crystal, system, theory, remark, result
"Si–Si scission by NH2O⁻(aq) at SiHF-Si in a Si(100) cluster model (edge site, H-terminated Si10 cage)", "3 additional explicit H₂O, etchant at 1 mol L⁻¹, alternative pathway (associative) rather than the lowest found", r2SCAN-D4/SMD//B3LYP-D4, "this method missed its lab check; rough, as a constrained structure stands in for a saddle", Gibbs energy barrier at 25 °C (largest rise from the reactants or any minimum reached first) 63.0 kJ/mol
water-induced Si–O bond rupture facilitated by aqueous H3PO4 in the organosilicate low-k model compound Si(CH3)(OH)2-OH, "microsolvated by 3 extra waters, 1 mol/L etchant, associative route", ωB97M-V/SMD//B3LYP-D4, this method missed its lab check, "Gibbs energy barrier at 25 °C (largest rise from the reactants or any minimum reached first) 83.2 kJ/mol; log10 of the Eyring rate per bond in s⁻¹ (25 °C, 1 mol/L of etchant) -1.8; log10 of the second-order Eyring rate constant per bond in L mol⁻¹ s⁻¹ (25 °C, dilute limit) -1.8"
"Si-Cl hydrolysis of Si(SiH3)3-Cl by H2O (halogen-etched Si cluster model, aqueous)", associative reaction in pure water with 4 more waters included explicitly, LC-ωPBE-D3(BJ)/SMD//B3LYP-D4, this method missed its lab check, "Gibbs energy barrier at 25 °C (largest rise from the reactants or any minimum reached first) 31.6 kJ/mol; log10 of the Eyring rate per bond in s⁻¹ (25 °C, in pure water) 7.3"
the aqueous cleavage of the Cd-S bond of Cd(OH)(H2O)2-SH (a cluster model of CdS) by HF, "3 further explicit waters, etchant at 1 mol/L, a path on which the metal first binds the new group", ωB97M-V/C-PCM//B3LYP-D4, "this method missed its lab check; the metal has fewer neighbors than in many solids, so may react far more easily than its film; the metal may hold too few waters; ωB97M-V's barriers on metals are below measured ones", "Gibbs energy barrier at 25 °C (largest rise from the reactants or any minimum reached first) 70.1 kJ/mol; log10 of the Eyring rate per bond in s⁻¹ (25 °C, 1 mol/L of etchant) 0.5"
Si–N bond cleavage by aqueous HF2⁻ in the silicon nitride cluster model Si(OH)3-NHSiH3, "microsolvated by 6 extra waters, 1 mol/L etchant, associative route", LC-ωPBE-D3(BJ)/SMD//B3LYP-D4, this method missed its lab check; ωB97M-V's Si-N barriers are far below those from measured etch rates, "Gibbs energy barrier at 25 °C (largest rise from the reactants or any minimum reached first) 54.7 kJ/mol; log10 of the Eyring rate per bond in s⁻¹ (25 °C, 1 mol/L of etchant) 3.2"
aqueous oxidation of the Si-H bond of SiH2(CH3)-H (a cluster model of hydrogen-rich SiC or SiCO) by peracetic acid, "3 extra explicit H2O, [etchant] = 1 M, one-step oxidation, not the lowest path found", ωB97M-V/SMD//B3LYP-D4, this method missed its lab check, Gibbs energy barrier at 25 °C (largest rise from the reactants or any minimum reached first) 144.9 kJ/mol
"SiH2(GeH3)-GeH3 + Br2 reaction in water (Si–Ge bond oxidation, cluster model of SiGe)", "one-step oxidation, [etchant] = 1 M, 3 extra explicit H2O", PBE0-D3(BJ)/SMD//B3LYP-D4, this method missed its lab check; ωB97M-V's barriers for Ge and SiGe are far above those from measured etch rates, "Gibbs energy barrier at 25 °C (largest rise from the reactants or any minimum reached first) 72.7 kJ/mol; log10 of the Eyring rate per bond in s⁻¹ (25 °C, 1 mol/L of etchant) 0.1"
aqueous-phase scission of the silicon–oxygen bond in SiF3-OSi(OH)3 (a molecular model for SiO2) by the OH⁻ ion, "no additional explicit waters, 1 M etchant, associative pathway", ωB97M-V/C-PCM//B3LYP-D4, this method missed its lab check; with so few waters the barrier may be far off, "Gibbs energy barrier at 25 °C (largest rise from the reactants or any minimum reached first) 91.3 kJ/mol; log10 of the Eyring rate per bond in s⁻¹ (25 °C, 1 mol/L of etchant) -3.2"